Rh5Ir4Cu (space group P4/mmm) was studied in r2SCAN, where its R at λ = 450 nm equals 76 %, its R at λ = 550 nm equals 78 %, its R at λ = 633 nm equals 78 % and its R at λ = 650 nm equals 78 %.
Zr2NH2 (space group P-3m1) was studied in r2SCAN, where its R at λ = 450 nm equals 52 %, its R at λ = 550 nm equals 57 %, its R at λ = 633 nm equals 67 % and its R at λ = 650 nm equals 69 %.
ZrTaB4 (space group P6/mmm) was studied in r2SCAN, where its R at λ = 450 nm equals 44 %, its R at λ = 550 nm equals 55 %, its R at λ = 633 nm equals 59 % and its R at λ = 650 nm equals 61 %.
Within r2SCAN, ScCo2RhB (space group P4/mmm) is found to have a R at λ = 450 nm of 50 %, a R at λ = 550 nm of 52 %, a R at λ = 633 nm of 57 % and a R at λ = 650 nm of 59 %.
Within r2SCAN, MgCo4P2 (space group P4_2/mnm) is found to have a R at λ = 450 nm of 53 %, a R at λ = 550 nm of 56 %, a R at λ = 633 nm of 60 % and a R at λ = 650 nm of 61 %.
Within r2SCAN, IrAu2Sn6 (space group Immm) is found to have a R at λ = 450 nm of 54 %, a R at λ = 550 nm of 66 %, a R at λ = 633 nm of 68 % and a R at λ = 650 nm of 69 %.
Zr4PdZn (space group P4/mmm) was studied in r2SCAN, where its R at λ = 450 nm equals 62 %, its R at λ = 550 nm equals 60 %, its R at λ = 633 nm equals 59 % and its R at λ = 650 nm equals 60 %.
MgRhZn4 (space group Pmma) was studied in r2SCAN, where its R at λ = 450 nm equals 56 %, its R at λ = 550 nm equals 56 %, its R at λ = 633 nm equals 62 % and its R at λ = 650 nm equals 64 %.